Simulation summary

Q: What does r2SCAN+rVV10 give for a surface Si atom (bonded to 3 Si, and to C of the adsorbate; 0.4 Å below the adsorbate-free surface's top heavy atom; one of 2 alike) beside intact adsorbed MgCp2 on bare Si(100) slab with p(2×2) dimer buckling (surface coverage 0.85 nm⁻²) (remark: partly dissociated, with a bond stretched by over 18%)?
A: The smallest bond length d(Si–Si) is 2.35 angstrom, the longest Si-Si bond distance is 2.44 angstrom and the Si–C bond length to the adsorbate is 2.05 angstrom.